Calculated properties

Compound, Symmetry, System, Theory, Remark, Surface energy σ [J/m^2]
zinc indium tin oxide (ZnIn₂SnO₆), R3, (0001) surface plane, r²SCAN+rVV10, may be polar, 1.4
titanium vanadium boride (TiVB₄), P6/mmm, (0001) surface plane, DFT-r2SCAN, -, 3.9
ordered Mg₀.₇₅Zn₀.₂₅Se(110) surface, P4̄3m, -, DFT-r2SCAN, -, 0.5
Fe₆BC(012) surface, Pmc2₁, -, DFT-r2SCAN, -, 2.5
cesium gold germanide (Cs₃AuGe₄), Pmmn, (110) surface plane, DFT-r2SCAN, -, 0.2
yttrium tantalum nitride (YTaN₂), Pnma, (011) surface plane, DFT-r2SCAN, -, 1.9
YSb₃Te₆(100) surface, P2₁/m, -, r²SCAN+rVV10, -, 0.3
ordered Cd₀.₂₅Zn₀.₇₅Te(110) surface, P4̄3m, -, DFT-r2SCAN, -, 0.3